AgHgF6 (P-1) was studied in PBEsol, where its D(E) averaged from about 0.4 eV below to about 0.4 eV above E_F equals 0.254 states/eV per atom.
Within LDA, YZn3 (Pnma) is found to have a D(E) averaged from about 0.4 eV below to about 0.4 eV above E_F of 0.479 states/eV per atom.
Within SCAN+rVV10, a Cu_Pd center (12-fold site) in La3Pd5Si (C2/m) (substituted fraction x = 1/20) is found to have a D(E) averaged from about 0.4 eV below to about 0.4 eV above E_F of 0.473 states/eV per atom.
A Fe_Mn center in MnIr2Co (P4/mmm) (substituted fraction x = 1/8) was studied in PBEsol, where its D(E) averaged from about 0.4 eV below to about 0.4 eV above E_F equals 1.116 states/eV per atom, its spin polarisation near the Fermi level equals 35.98 %, its net spin magnetic moment per cell equals 16.2 μ_B and its maximum local spin moment equals 2.420 μ_B.
Ga substituting for Au (site 2 of 3) in Au5Cu6Zn (Immm) (1 in 15) was studied in PBEsol, where its D(E) averaged from about 0.4 eV below to about 0.4 eV above E_F equals 0.297 states/eV per atom.
Within TASK, Sc7RuN8 (P4/mmm) (dopants on mutually distant sites) is found to have a D(E) averaged from about 0.4 eV below to about 0.4 eV above E_F of 0.163 states/eV per atom, a spin polarisation near the Fermi level of -58.87 %, a net spin magnetic moment per cell of 2.002 μ_B and a maximum local spin moment of 0.756 μ_B.
Within PBEsol, an In_Ga center (next to 2 Co and 3 Ga) in LaCoGa6 (P4/mmm) (substituted fraction x = 1/24) is found to have a D(E) averaged from about 0.4 eV below to about 0.4 eV above E_F of 0.412 states/eV per atom.
Within r2SCAN, ordered YNi2Sn0.5Ge1.5 (P-4m2) is found to have a D(E) averaged from about 0.4 eV below to about 0.4 eV above E_F of 0.535 states/eV per atom.
Within r2SCAN, a neutral H_i center in Sr4Zn3Si (Pmm2) (32-atom supercell) is found to have a D(E) averaged from about 0.4 eV below to about 0.4 eV above E_F of 0.644 states/eV per atom.
A Se_S center (site 2 of 5) in Hf2TaS5Te (P1) (substituted fraction x = 1/20) was studied in HISS (remark: doubtful: the cells may differ in a second way, such as a distortion that only some of them made, so their differences needn't come from the stated change), where its D(E) averaged from about 0.4 eV below to about 0.4 eV above E_F equals 0.182 states/eV per atom.
Within BEEF-vdW, a neutral N_i center in Hf2V3Co (R-3m) (24-atom supercell) is found to have a D(E) averaged from about 0.4 eV below to about 0.4 eV above E_F of 1.048 states/eV per atom.
HfPd9Zn2 (P4/mmm) was studied in PBEsol, where its D(E) averaged from about 0.4 eV below to about 0.4 eV above E_F equals 0.804 states/eV per atom.
Within MS-PBEl, a Ga_Sn center in Au7AgIn2Sn2 (C2/m) (substituted fraction x = 1/4) (remark: doubtful) is found to have a D(E) averaged from about 0.4 eV below to about 0.4 eV above E_F of 0.349 states/eV per atom.
Cl substituting for C in Zr4SiC2 (Cmcm) (1 in 8) was studied in HSE06, where its D(E) averaged from about 0.4 eV below to about 0.4 eV above E_F equals 0.333 states/eV per atom.
Within N12, a Ta_Ca center (next to 6 Ge) in CaInGe (P6_3/mmc) (6.25% Ta-doped) is found to have a D(E) averaged from about 0.4 eV below to about 0.4 eV above E_F of 0.337 states/eV per atom.
ordered ZrS1.25Se0.25Te0.5 (Pm) was studied in r2SCAN-L, where its D(E) averaged from about 0.4 eV below to about 0.4 eV above E_F equals 0.136 states/eV per atom.
Within HSE06+D3(BJ), a neutral V_P center in AsP (P3m1) (36-atom supercell) is found to have a D(E) averaged from about 0.4 eV below to about 0.4 eV above E_F of 0.167 states/eV per atom.
Within LDA, Sr3ScTa2O9 (P-3m1) is found to have a D(E) averaged from about 0.4 eV below to about 0.4 eV above E_F of 0.181 states/eV per atom.
Within HSEsol, TiAu4Zn3 (P4/mmm) is found to have a D(E) averaged from about 0.4 eV below to about 0.4 eV above E_F of 0.391 states/eV per atom.
A neutral Sc_i center in Mg2Sc3Hf (P4/mmm) (24-atom supercell) was studied in SCAN, where its D(E) averaged from about 0.4 eV below to about 0.4 eV above E_F equals 1.042 states/eV per atom.
A neutral V_Ga center (site 2 of 3) in Ba2PdAu3Ga4 (P-4m2) (30-atom supercell) was studied in r2SCAN, where its D(E) averaged from about 0.4 eV below to about 0.4 eV above E_F equals 0.527 states/eV per atom.
RuIr7 (Fm-3m) was studied in PBEsol, where its D(E) averaged from about 0.4 eV below to about 0.4 eV above E_F equals 0.935 states/eV per atom.
A Br_Se center (site 3 of 4) in ordered PtSe1.6Te0.4 (P-3m1) (substituted fraction x = 1/24) was studied in rVV10, where its D(E) averaged from about 0.4 eV below to about 0.4 eV above E_F equals 0.343 states/eV per atom.
Sn4Ge3 (P1) was studied in r2SCAN+D3(BJ), where its D(E) averaged from about 0.4 eV below to about 0.4 eV above E_F equals 0.080 states/eV per atom.